Simulation summary

DFT-PBEsol predicts that Al3 Cu2 Ru1 (P4/mmm) has a bulk modulus of 156 GPa.